crystal	space group	case	functional	remark	result
SrMoO₄ (strontium molybdate)	#14	(0 0 1) surface, film thickness 10.5 Å	HISS	-	electron affinity 2.66 eV
K₂NaZnF₆	No. 87	rubidium atom occupying a potassium lattice site, substituted fraction x = 1/6	DFT-r2SCAN	doubtful	substitution energy -0.01 eV
Yb₄Rh₇Sb₆ (ytterbium rhodium antimonide)	#229	In_Sb center, sublattice concentration 1/24	DFT-PBEsol	-	substitution energy 0.67 eV
MgCu₂O₄ (magnesium copper oxide)	#74	neutral V_Cu center (4-fold site), 28 atoms per supercell	DFT-HSE06	-	density of states within about 0.4 eV of the Fermi level 0.097 states/eV per atom; spin polarisation near the Fermi level -94.18 %; net spin moment of the cell 5 μB; largest spin moment on one atom 0.846 μB
Ba-Au compound BaAu₅	#191	(101̄0) surface, film thickness 12.0 Å	DFT-PBEsol	doubtful	density of states within about 0.2 eV of the Fermi level 0.408 states/eV per atom
Ir-Co compound IrCo	#62	(1 0 0) surface, film thickness 9.1 Å	PBEsol+DMFT	-	largest lasting moment of a d shell in the paramagnet 0.947 μB; largest instantaneous moment of a d shell 1.698 μB; mass enhancement of the quasiparticles 1.884
La₂O (lanthanum oxide)	#123	neutral Hᵢ center, in the lanthanum-rich limit, using a cell of 24 atoms	MACE-MPA-0 (machine-learned potential)	-	defect formation energy -0.71 eV
Sr-Pt-Ag-Ga compound SrPtAgGa₂	#129	(1 0 0) surface, film thickness 4.4 Å	HSE12s	-	density of states within about 0.2 eV of the Fermi level 0.487 states/eV per atom
stannite-type silver zinc tin sulfide	-	Pd_Sn center, sublattice concentration 1/4	SOGGA11	doubtful	net spin moment of the cell 0.319 μB; largest spin moment on one atom 0.030 μB
Sr2PtZn	Amm2	(010) surface, 8.9 Å film	DFT-r2SCAN	-	work function 2.94 eV
Y-Co-Al compound YCoAl₂	#63	-	DFT-PBEsol	-	density of states within about 0.2 eV of the Fermi level 0.756 states/eV per atom
Sr₂Ga₂Ge (strontium gallium germanide)	#12	neutral V_Ge center, 30-atom supercell, referenced to the pure elements	DFT-r2SCAN	-	defect formation energy 2.21 eV